Simulation summary

At the HSE06 level, tetragonal ordered Rb0.5K0.5MgAs (space group P4mm, #99) (cell parameters taken from RbKMg2P2) shows a computed Eg^dir of 2.233 eV.

According to SevenNet-l3i5 (machine-learned potential), BaCaAuP (space group F-43m) has an atomic volume of 27 Å³/atom.

According to AM05+SOC, ZrCdCu (space group P-6m2) has a heat of formation of -0.1 eV/atom.

According to PET-OMAD-S (machine-learned potential), Sn2Si3 (space group Imm2) has an atomic volume of 25 Å³/atom.

According to LDA, monoclinic Hf2ZrTi3N6 (hafnium zirconium titanium nitride) (space group C2/m, #12) has an atomic volume of 10 Å³/atom.

At the mBJ level, orthorhombic ordered In0.5Ga0.5AsO4 (space group Immm, #71) shows an electron band mass of 0.31 m0.

According to r2SCAN, tetragonal MoFr2OBr5 (space group I4mm, #107) has a lowest q = 0 optical phonon frequency ν_opt (minus sign if imaginary) of 13.87 cm-1.

At the AM05 level, tetragonal BeZn4S5 (beryllium zinc sulfide) (space group I-4m2, #119) (+2.4% (001) biaxial strain) shows a computed band gap of 2.5 eV.

At the PET-MAD-S 1.6 (machine-learned potential) level, chalcopyrite AgTlSe2 (space group I-42d) shows a heat of formation of -0.3 eV/atom.

According to PBEsol, hexagonal Ag4Pt2GaSi (silver platinum gallium silicide) (space group P-6m2, #187) (remark: without LO-TO splitting) has a highest optical phonon frequency at Γ of 285 cm-1.

At the optB86b-vdW level, rhombohedral ordered Ge0.625Si0.375 (space group R3m, #160) shows a computed band gap of 0.5 eV.

According to PET-OMAD-S (machine-learned potential), rhombohedral Ta-W compound Ta2W5 (space group R-3m, #166) has a Hill-averaged shear modulus GH of 98.49 GPa, a Young's modulus (Voigt–Reuss–Hill average) of 262.3 GPa, a C11 of 392.4 GPa, a C12 of 196.0 GPa, a C13 of 194.0 GPa and a C33 of 387.0 GPa.